First-principles data

According to r2SCAN+rVV10 with HSE06 band edges, TiIr$_{3}$(100) [Pm$\bar{3}$m]/SrZnF$_{4}$(001) [I4$_{1}$/a] (remark: this method failed a lab check: a barrier's change between two metals on one substrate) has an electron injection barrier of 3.00 eV and a hole injection barrier of 4.66 eV.
According to r2SCAN, the MoRh$_{3}$/6H-SiC(000$\bar{1}$) metal-semiconductor junction has a specific interfacial energy of 0.29 J m⁻².
At the r2SCAN+rVV10 with HSE06 band edges level, an Ir(001)/ZrSiO$_{4}$(100) stack shows an electron injection barrier of 2.47 eV.
At the r2SCAN+rVV10 with dielectric-dependent hybrid r2SCAN band edges level, ZnTe(110) [F$\bar{4}$3m] on CdSe(110) [F$\bar{4}$3m] (remark: this method missed its lab check) shows a CBO (ZnTe relative to CdSe) of 1.47 eV. As measured, the interface of ZnTe with CdSe has a conduction band offset of 1.35 eV (ZnTe's edge is the higher, film).
At the r2SCAN level, amorphous Ge0.9Ti0.1O2 on GaN (remark: a learned potential made the glass) shows a gate dielectric density of 3.523 g/cm³ and an insulator ε$_{∞}$ of 2.685.
At the a dielectric-dependent hybrid+SOC level, a BiScO$_{3}$/LaSc$_{x}$In$_{1-x}$O$_{3}$ (x = 0.5) heterostructure on a (001) KNbO$_{3}$ substrate shows a VBO (BiScO$_{3}$ relative to LaSc$_{0.5}$In$_{0.5}$O$_{3}$) of 0.791 eV, a calculated bandgap of BiScO$_{3}$ of 3.518 eV and a calculated bandgap of LaSc$_{0.5}$In$_{0.5}$O$_{3}$ of 6.528 eV.
According to r2SCAN+rVV10 with HSE06 band edges, InSe(0001) [P6$_{3}$/mmc] on La$_{4}$Ti$_{3}$O$_{12}$(01$\bar{1}$2) [R$\bar{3}$] has a VBO (InSe relative to La$_{4}$Ti$_{3}$O$_{12}$) of 0.03 eV and a CBO (InSe relative to La$_{4}$Ti$_{3}$O$_{12}$) of -3.34 eV.
According to r2SCAN+rVV10, a film of Ga(001) [Cmce] on GaSe(0001) [P$\bar{6}$m2] (remark: this method failed a lab check: work of separation) has a work of interfacial separation of 0.31 J m⁻².
At the r2SCAN+rVV10 with HSE06 band edges level, CdZnTe$_{2}$(100) [P$\bar{4}$m2] [zincblende (110)] on SrCuAs(10$\bar{1}$0) [P6$_{3}$/mmc] shows a VBO (CdZnTe$_{2}$ relative to SrCuAs) of -1.43 eV and a CBO (CdZnTe$_{2}$ relative to SrCuAs) of -0.43 eV.
At the r2SCAN+rVV10 level, a Sb(0001)/β-gallia-structured Ga$_{2}$O$_{3}$(100) stack (remark: this method failed a lab check: a work of adhesion's change between two substrates) shows a work of separation (WoS) of 0.32 J m⁻², an effective work of adhesion min(W$_{sep}$, 2γ_metal) of 0.32 J m⁻² and an equilibrium contact angle of 86 °.
At the r2SCAN+rVV10 with HSE06 band edges level, a Zn(0001)/MgWO$_{4}$(010) stack shows an electron injection barrier of 0.96 eV.
According to r2SCAN, crystalline Cr on amorphous ZrO2 with 2 O/nm² between them (remark: a learned potential made the glass) has a vacuum work function of the electrode cleaved from the insulator of 4.961 eV and a W$_{sep}$ (unrelaxed) of 3.246 J m⁻².